{"compound": "S5 Ta2", "space_group": "#65", "system": "under 3 GPa", "method": "DFT (r2SCAN)", "mean atomic volume [Å³ per atom]": 23.6}